polar orthorhombic hafnium oxide (Pca2_1), La atom occupying a Hf lattice site paired with a La atom occupying a Hf lattice site
functional: HSE06
remark: shallow levels aren't counted
minimum stable charge: -2 e